Simulation summary

- ordered BeGe0.5Si0.5P2 (I-4, #82), Sb_P defect, 1 in 16: r²SCAN unit-cell parameter a 5.199 Å, c-axis lattice parameter 10.36 Å, average nearest-neighbor distance at the 4-coordinate dopant site 2.436 Å, relative change in volume per atom 2.576 %
- CrZrCN(11-20) (R3m, #160), 6.3 Å film: HSE12s (remark: not the ground state) magnetization M 0.69 μB per atom
- ordered BiSbSe1.5Te1.5 (P2/m, #10), two-dimensional crystal, 1 layer: HSE06+D3 computed band gap 0.85 eV
- NbPd2 (I4/mmm), (110) surface, 9.4 Å film: HSEsol computed band gap 0.00 eV
- HfPdCu (P4/mmm): HSE06 (remark: doubtful: it includes the strain energy of another functional's geometry) ΔH_f -0.61 eV per atom
- PdF4 (Fdd2): HSE06 computed lowest direct bandgap 2.902 eV
- Y2IrNi(110) (Amm2, #38), 8.4 Å film: r²SCAN E_vac − E_F 3.49 eV
- CdAlSbSe (R3m, #160): GGA-PBEsol computed largest gap near E_F 0.397 eV, computed HOMO-LUMO gap 0.397 eV
- SrFeCoSi2, slab model of the (100) surface, about 12 Å thick, with Ba for the outermost Sr: GGA-PBEsol density of states within about 0.2 eV of the Fermi energy 0.691 states/eV per atom, spin polarization P close to the Fermi level -16.29 %, maximum site-projected spin moment 1.872 μ_B
- WNi3Zn2(101) (P4/mmm, #123), 10.3 Å film: HSE06 computed band gap 0.00 eV
- VMo3B4 (Pm, #6): SevenNet-0 (machine-learned potential) incompressibility 295 GPa
- ScNiAlN(100) (P4/nmm, #129), 5.0 Å film: HSE06 (remark: doubtful: it includes the strain energy of another functional's geometry) surface energy σ 1.80 J m⁻²
- low-pressure magnesium boronitride, Ti_Mg defect (3-fold site), 1 in 24: HSE06 (remark: doubtful: it includes the strain energy of another functional's geometry) substitution energy E_sub 0.18 eV
- AgCuTl2Cl6 (I4/mmm), neutral Tl-on-Cl antisite (site 2 of 2), 30-atom cell, from the pure elements: r²SCAN (remark: doubtful: the cell's symmetry or starting geometry may have kept it from a lower structure) formation enthalpy 0.00 eV
- MgLaZnIn (F-43m, #216), Hg_Zn defect, 1 in 8: r2SCAN+D3(BJ)+SOC substitution energy E_sub -0.61 eV
- vanadium(III) nitride (I41md, #109), Pb_V defect, 1 in 18: LDA (remark: doubtful: it includes the strain energy of another functional's geometry) substitution energy E_sub 9.33 eV
- ordered Sr0.5Ca0.5Mg2Pt (Pm, #6): HSE06 density of states within about 0.4 eV of the Fermi energy 0.447 states/eV per atom
- In5Al2As7 (I-4m2, #119), neutral In_Al defect, 28-atom cell: LDA computed HOMO-LUMO gap 0.000 eV
- hexagonal graphite (carbon): LDA reflectivity at 589 nm 28.46 %, n(589 nm) 2.633, extinction coefficient k at 589 nm 1.234, n(193 nm) 0.895 [experiment: refractive index = 2.5 (graphite, at 589 nm)]
- PdNiP, (100) film, about 14 Å thick (on the ordered crystal's own axes): HSE06 density of states within about 0.2 eV of the Fermi energy 0.296 states/eV per atom
- YRu2Zn2C (P4/mmm, #123): LAK density of states within about 0.4 eV of the Fermi energy 0.437 states/eV per atom
- Hf2TaS5Te (Cm, #8), two-dimensional crystal, 1 layer: MS-PBEl (remark: doubtful) E_vac − E_F 4.76 eV
- PtAs(10-10) (P63/mmc, #194), 13.4 Å film: r2SCAN+D3(BJ) E_vac − E_F 4.93 eV
- ZrSn2S4Se2 (C2/m, #12), two-dimensional crystal, 2 layers: r2SCAN+D3(BJ) electron effective mass 0.80 m0
- Ta3MoSi2(110) (Fmm2, #42), 8.7 Å film: rev-vdW-DF2 computed band gap 0.00 eV
- HfWZn4 (F-43m, #216), neutral W_Hf defect, 24-atom cell, from the pure elements: r²SCAN formation enthalpy 1.09 eV
- In2CoNiSb2(11-20) (R3m, #160), 8.7 Å film: r²SCAN ⟨d_NN⟩ 2.599 Å, geometric slab thickness excluding atomic radii 6.786 Å, minimum nearest-neighbour distance 2.522 Å
- ordered Cd0.5Zn0.5Te (P3m1, #156), As_Te defect (next to 1 Cd and 3 Zn), 1 in 18: GGA-PBEsol computed largest gap near E_F 0.738 eV, computed HOMO-LUMO gap 0.000 eV
- CoAl5 (P-3m1, #164): MACE-MPA-0 (machine-learned potential) single-crystal elastic constant C44 32.91 GPa, ν (Hill average) 0.333, longitudinal sound speed in the polycrystalline material 6.171 km/s, transverse sound velocity v_t of the polycrystalline aggregate 3.086 km/s, θ_D from the mean sound velocity 418.4 K
- NbTa8 (I4/mmm, #139): SevenNet-l3i5 (machine-learned potential) G_H 19.75 GPa, Young's modulus (Voigt–Reuss–Hill average) 57.32 GPa, single-crystal elastic constant C11 235.2 GPa, single-crystal elastic constant C12 174.8 GPa, single-crystal elastic constant C13 174.7 GPa, single-crystal elastic constant C33 234.4 GPa
- Ca2MnFe3C4 (C2): PET-OMat-S (machine-learned potential) ΔH_f -0.17 eV per atom
- Sc3TiCo16Au4 (P-43m, #215): SevenNet-0 (machine-learned potential) mean atomic volume 13.4 Å³/atom